Simulation summary

Compound; Space group; System; Method; Remark; Result
unsupported 8-cation-layer (101) slab cleaved from ferroelectric o-Hf0.5Zr0.5O2 (Pca21); -; -3% in-plane biaxial strain, no adsorbates, polar axis along [001], Hf and Zr on alternating planes; one-shot HSE06 on r²SCAN+rVV10 orbitals and geometries; "not checked against measurements; it may have no barrier to the lower form; only metastable; the k-mesh can miss a band edge"; "electron affinity (from the bulk band edge, polarization's positive face) 0.49 eV; electron affinity (from the bulk band edge, polarization's negative face) 2.99 eV"
amorphous multicomponent oxide with In, Ga and Zn cations in a mole ratio of 1:4:1; -; O atom (neighbours Ga at 1.86 Å (which has 4 O), Ga at 1.92 Å (5 O), In at 2.09 Å (5 O)), defect-free, melt-quenched sample 2, broadened by 1 eV, energy scale aligned to the experimental peak of ZnO; r²SCAN with half a core hole; "such values missed their lab check; a learned potential made the glass"; "onset of the O K-edge absorption (where the cross-section reaches 0.25 Mb) 532.48 eV; centroid of the O K-edge absorption (over 528 to 548 eV) 539.07 eV; peak energy of the O K-edge absorption (1st of 2 peaks) 536.7 eV; peak energy of the O K-edge absorption (2nd of 2 peaks) 538.2 eV"
cubic In2O3; -; boron-on-indium substitution (BIn), boron relaxed away from the ideal C2 indium position, +2 charged defects at 1×10²⁰ per cm³, scattering by free carriers omitted; PBEsol (partly with r²SCAN force constants) + T-matrix and Boltzmann transport; "the same calculation in r2SCAN missed its lab check on dopants that give free carriers; the defect's scattering is probably a little low"; "mean phonon-defect scattering rate (0.5 THz) 0.16 ns⁻¹; mean phonon-defect scattering rate (1 THz) 2.8 ns⁻¹; mean phonon-defect scattering rate (1.5 THz) 17 ns⁻¹; mean phonon-defect scattering rate (2 THz) 65 ns⁻¹; mean phonon-defect scattering rate (3 THz) 120 ns⁻¹; mean phonon-defect scattering rate (4 THz) 120 ns⁻¹"
RhAl; Pm-3m; Cd migration by the vacancy mechanism, on Al's site, paired with a vacancy of Al, rich limits set by the pure elements or spontaneous vacancies, ignoring other compounds; DFT-r2SCAN; "this method missed its lab check; diffusion in real samples may be far faster"; "activation energy of diffusion with equilibrium vacancies (Rh-rich) 2.26 eV; activation energy of diffusion with equilibrium vacancies (Al-rich) 4.05 eV"
transition state for gas-phase oxidative addition of H2O to MoBr4 to give MoH(OH)Br4; -; along the triplet reaction coordinate; ωB97X-D3(BJ); -; "O-H distance (breaking bond) 1.98 Å; O-H Mayer bond order (breaking bond) 0.07; Mo-O distance (forming bond) 2.07 Å; Mo-O Mayer bond order (forming bond) 0.64; Mo-H distance (forming bond) 1.66 Å; Mo-H Mayer bond order (forming bond) 0.79"
amorphous Al2O3 on β-Ga2O3(-201); -; "O atom (bonded to 3 Al at 1.73 to 1.86 Å; 2.4 Å from the defect's centre; 2.7 Å into the amorphous Al2O3 from the interface) at an O vacancy (charge 0; 4.4 Å into the amorphous Al2O3 from the interface) in a stack"; HSE06 ΔSCF; "atoms' shifts narrowly missed their lab check; one small model of the interface; the glass has partly ordered"; core-level O 1s binding-energy shift (relative to the same atom without the defect) -0.29 eV
gas-phase dissociation TiCl3(Me-amd) → TiCl2(Me-amd) + Cl; -; Me-amd: N,N'-dimethylacetamidinato; r²SCAN-D4//ωB97X-D3(BJ); not checked against measurements; bond dissociation energy at 0 K 3.70 eV
polar Pca2₁ phase of Hf0.5Zr0.5O2 with 3.12 cat.% Sr and compensating vacancies on 1.56% of O sites; -; (001) film, equibiaxial strain -1%, one SQS realization, cell contents Zr16Hf15SrO63; r²SCAN+rVV10; -; mean Bader charge of O -1.35 e
In dopant on the Al sublattice at the (21-30)-plane 180° domain wall in wurtzite AlN; -; IDB* wall with one kink per 2.5 unit cells, moving by kink propagation, q = 0, wall area per defect 123 Å²; r²SCAN on r²SCAN+rVV10 geometries; not checked against measurements; "barrier for the wall to step through the defect (easier direction) 1.389 eV; barrier for the wall to step through the defect (harder direction) 1.399 eV; highest overall climb for the wall to pass the defect (easier direction) 1.702 eV; highest overall climb for the wall to pass the defect (harder direction) 1.715 eV; barrier for the same area of wall without the defect 1.519 eV"
AlN; F-43m, cubic; N-site Bi at the (111) ISF, defect charge of 0; r²SCAN (VASP); not checked against measurements; "segregation energy (on the site nearest the fault plane, negative if bound) 0.350 eV; segregation energy (on the lowest site near the fault, negative if bound) -0.169 eV; change in the fault energy per 1% of sites (of the N sites, estimated for a dilute random solution) -1.1 mJ/m²"
hexagonal La2O3; -; silicon–zirconium defect pair (SiLa–ZrLa), charge +1, spin 1/2, about Cs symmetry, nucleus: O with 1 Zr at 2.04 Å and 3 La at 2.42 to 2.47 Å, 2.04 Å from the atom with the most spin, mean of 2 alike; DD-PBE0 on HSE06 geometries; this charge is never the stable one; "isotropic ¹⁷O hyperfine coupling a -2.98 MHz; axial ¹⁷O hyperfine coupling b (A∥ = a + 2b) -4.57 MHz; quadrupole coupling eQVzz/h of ¹⁷O -0.56 MHz; net spin on the atom (in its Voronoi cell) 0.061 electrons"
amorphous In-Ga-Zn oxide (In:Ga:Zn = 2:3:1); -; "Ga atom (neighbours O at 1.87, 1.87, 1.97 and 2.01 Å; H at 1.69 Å; nearest metal Ga at 3.19 Å; 1.69 Å from the defect) at an O vacancy with one H 4.2 Å away (charge -1; as H on metal; the missing O was bonded to 2 In and 2 Ga; the metals nearest to the vacant site are In at 1.6 Å, Zn at 1.8 Å, Ga at 1.9 Å, Ga at 3.1 Å and Ga at 3.6 Å)"; DFT-r2SCAN; "such values missed their lab check; a learned potential made the glass; it may ionize in a larger cell; metals trap two of the electrons, and in HSE06 such forms are almost never as stable as charge +1"; "quadrupole coupling C_Q of ⁷¹Ga -7.8 MHz; field-gradient asymmetry η 0.39"
the reactant complex of the gas-phase ligand exchange Sc(C2H5)Cl2 + Zn(C2H5)2 → Sc(C2H5)2Cl + Zn(C2H5)Cl; -; singlet; r²SCAN-D4//ωB97X-D3(BJ); not checked against measurements; enthalpy at 298 K relative to the separated reactants -125.1 kJ/mol
pristine wurtzite ZnO(10-10); -; "Cl atom (in Cl2Si; bonded to Si; one of 2 alike) of the adsorbed product of the step SiCl3* → SiCl2* + Cl* (earlier: Si2Cl6 dissociates at its bond to SiCl3; SiCl3 = trichlorosilyl), adsorbate coverage of 0.75 per nm²"; r²SCAN ΔSCF on r²SCAN+rVV10 geometries; "its lab check passed, but had no case like this; the product may have lower forms"; core-level Cl 2p3/2 binding energy (from the vacuum level of the adsorbate-free surface, calibrated to one measured line) 205.55 eV
the reaction NH3* → NH2* + H* on Ru(0001) precovered with 1.9 (MeCp) per nm²; -; 1.59 nm² cell; rev-vdW-DF2; this method missed its lab check on clean surfaces' barriers; "activation barrier from the adsorbed reactant 1.05 eV; reverse activation barrier from the separately adsorbed products 1.43 eV"
Ru adatom on bare GaAs(110); -; -; DFT-PBEsol; "the same calculation in r2SCAN+rVV10 missed its lab check on barriers; the adatom is metastable, as it's lower once it enters or rearranges the surface; it may sink or react before it hops; it lies within the top layers, so is no ordinary adatom; assumes that the spin changes freely along the path; functionals disagree on its spin"; hopping diffusion barrier in the easiest direction 1.149 eV
TeZn; F-43m, cubic; germanium-on-zinc substitution (GeZn), lowest-energy structure taken separately for each charge; DFT-r2SCAN; not checked against measurements; "transition level above valence band (+1/0) 0.58 eV; pressure coefficient of the transition level's height above the valence band (+1/0) 16 meV/GPa; pressure coefficient of the transition level's depth below the conduction band (+1/0) 85 meV/GPa"
Σ5 (210)[001] symmetric tilt GB in CsCl-type RuAl with Mn on Ru sites; -; areal solute density 0.84 atoms/nm²; RPBE; not checked against measurements; segregation energy from the same sort of site in bulk RuAl (negative if bound) (most stable site) -0.59 eV
TiI4(g) + 2 SiH3N(CH3)2(g) → TiSi(s) + SiI4(g) + 2 HN(CH3)2(g) + 2 H2(g); -; -; ωB97M-V with measured sublimation enthalpies and rev-vdW-DF2's formation energy of the solid; this method missed its lab check; reaction enthalpy at 298 K -0.46 eV
amorphous multicomponent oxide with In, Ga and Zn cations in a mole ratio of 2:1:3; -; "Zn atom (bonded to 5 O; 3.12 Å from the defect) at an O vacancy holding one H (charge +1; as H on metal; the missing O was bonded to 4 In; nearest metals In at 2.1 Å, In at 2.2 Å, In at 2.4 Å, In at 2.7 Å and Zn at 3.0 Å)"; DFT-r2SCAN; "not checked against measurements; a learned potential made the glass; without the cell's charged background, about 0.2 eV higher per unit of positive charge; with the core hole its sign may differ"; "initial-state Zn 1s binding-energy shift (relative to its element's mean in the defect-free film) -0.15 eV; initial-state Zn 1s binding-energy shift (relative to the same atom without the defect) 0.09 eV"
product complex of the vapor-phase ligand redistribution Ta(CH3)3Br2 + Al(CH3)3 → Ta(CH3)4Br + Al(CH3)2Br; -; S = 0; PW6B95-D3(BJ)//ωB97X-D3(BJ); not checked against measurements; enthalpy at 298 K relative to the separated reactants -66.1 kJ/mol
O vacancy near the amorphous HfO2/amorphous SiO2 interface; -; within non-crystalline SiO2, 5.5 Å from interface no. 1; TASK; "one site in one model; shallow levels aren't counted"; "stable charge with the Fermi level at the VBM of amorphous HfO2 2 e; stable charge with the Fermi level at the CBM of amorphous HfO2 0.00 e"
clean (0001) face of Al2O3 in the alpha phase; -; "surface Al atom (bonded to 3 O, and to N of the adsorbate; 0.3 Å above the adsorbate-free surface's top heavy atom) beside intact adsorbed SiH2(NMe2)2, adsorbate coverage of 0.73 per nm²"; PBEsol ΔSCF on r²SCAN+rVV10 geometries; "its lab check passed, but had no case like this; partly dissociated, with a bond stretched by over 18%; a bond of the surface opens"; core-level Al 2p3/2 binding-energy shift (relative to the substrate's own line) -0.73 eV
[CeF4(OH)(H2O)2]− in water; -; pentagonal dipyramidal, spin singlet; ωB97M-V/SMD//B3LYP-D4 with no outer waters; -; "HOMO energy -10.763 eV; LUMO energy (may be a diffuse state) -0.488 eV; continuum solvation energy -325.1 kJ/mol; dipole moment (about the center of mass) 4.48 D"